DFT results

Within PBE0-D3(BJ), gaseous cyclo[C(CH3)(SiI3)CHCHCHCH] is found to have a dipole moment of 1.97 D, a HOMO energy of -6.78 eV, a calculated HOMO-LUMO gap of 4.77 eV, a zero-point energy of 302.5 kJ/mol and a standard entropy at 298 K of 485 J/(mol K). BaRu2P2 (space group I4/mmm) (r2SCAN structure) was studied in HSE06 + Boltzmann transport with a constant relaxation time (remark: the same calculation in r2SCAN missed its lab check on Hall coefficients for a constant mean free path), where its ordinary weak-field Hall coefficient at 295 K (negative if electron-like) (field along a) equals 5.25 ×10⁻¹⁰ m³/C, its ordinary weak-field Hall coefficient at 295 K (negative if electron-like) (field along c) equals -10.8 ×10⁻¹⁰ m³/C and its ordinary weak-field Hall coefficient at 295 K (negative if electron-like) (averaged over directions) equals -0.088 ×10⁻¹⁰ m³/C. Within LAK on r2SCAN geometries, an In atom (bonded to 6 O; to 5 O without the defect; 2.98 Å from the defect) at an O vacancy (charge +2; the missing O was bonded to 2 In and 2 Ga; nearest metals In at 2.2 Å, In at 2.5 Å, Ga at 2.5 Å, Ga at 2.6 Å and In at 3.0 Å) in amorphous oxide with a metal composition of In:Ga:Zn = 2:1:1 (remark: such values missed their lab check, which had only other elements; a learned potential made the glass; includes a lasting rearrangement of the glass) is found to have a quadrupole coupling C_Q of ¹¹⁵In of 110 MHz. Within HSE06 on r2SCAN geometries, GaN (P63mc) with Se on 2.08% of the N sites (9.2×10²⁰ cm⁻³) (periodic array of neutral dopants, at the undoped r2SCAN lattice, no spin-orbit coupling) (remark: not checked against measurements) is found to have a band velocity relative to the undoped band's (corrected for the array's band folding, at the Fermi surface) of 1.01, a spectral weight kept by the unfolded band (at the Fermi surface) of 94 %, a share of the band on Se (at the Fermi surface) of 0.6 % and a share of the band on the replaced atom before doping (at the Fermi surface) of 1.4 %. polar orthorhombic (Pca21) HfO2 with Si on 6.25% of the cation sites (Hf30Si2O64 SQS (one configuration), (001) film strained biaxially by -1%, collective polarization reversal, anions crossing the cation planes, Pbcm-mediated) was studied in HSE06 on r2SCAN+rVV10 geometries, where its calculated band gap (at the transition state) equals 5.78 eV. Within r²SCAN, HfO2 in the tetragonal P42/nmc phase (in-plane lattice fixed to the polar phase's (011) plane at -3% biaxial strain, most stable orientation of this phase) (remark: the same calculation in r2SCAN+rVV10 missed its lab check; the tetragonal cell is distorted, and is tetragonal only on average) is found to have an energy relative to the polar Pca21 film of -56.8 meV per formula unit. Within PBE0-D3(BJ), gaseous NbH3Cp2 is found to have a dipole moment of 2.32 D, a HOMO energy of -6.51 eV, a calculated HOMO-LUMO gap of 6.23 eV, a zero-point energy of 506.1 kJ/mol and a standard entropy at 298 K of 394 J/(mol K). EtOH adsorbed on bare GaN(10-10) (coverage 1.01 per nm², reacted: split into C2H5O (on Ga) and H (on N), 1 O-H bond opened) was studied in rev-vdW-DF2//r2SCAN+rVV10 (remark: not checked against measurements; other products may be lower), where its reactive adsorption energy from the gas (negative if exothermic) equals -2.28 eV. Within r2SCAN + Boltzmann transport with a constant relaxation time, ScAu2In (space group Fm-3m) (r2SCAN structure) (remark: this method missed its lab check on Hall coefficients for a constant mean free path; the mean Hall coefficient's sign depends on the scattering that is assumed) is found to have an ordinary weak-field Hall coefficient at 295 K (negative if electron-like) of -0.139 ×10⁻¹⁰ m³/C. The reaction HBr(g) → HBr(surface, split or whole) on surface formed by adsorbing HBr on bare AlN(10-10) at an areal density of 2.2 nm⁻² (surface unit cell of 0.93 nm²) was studied in RPBE//r2SCAN+rVV10 (remark: not checked against measurements), where its mean reaction energy (from zero up to this coverage) equals -3.03 eV and its mean reaction energy (from 1.1 per nm² up to this coverage) equals -3.19 eV. An O atom (bonded to 2 In and 1 Ga at 1.84 to 2.14 Å) in underdense amorphous InGaZnO4 of density 4.75 g/cm³ (quenched, defect-free, sample ID 7) was studied in r²SCAN (remark: such values missed their lab check; a learned potential made the glass), where its quadrupole coupling C_Q of ¹⁷O equals 4.90 MHz and its field-gradient asymmetry η equals 0.15. Within RPBE//r2SCAN+rVV10, the removal of one surface atom as MgF2(g) on initially bare MgO(100), after adsorbing 5.7 HF per nm² (1.41 nm² cell) (remark: not checked against measurements; a rebuilt layer, which a real surface needn't reach; an upper bound) is found to have a removal energy (at the easiest site found, with any ligands taken from the surface) of 4.53 eV.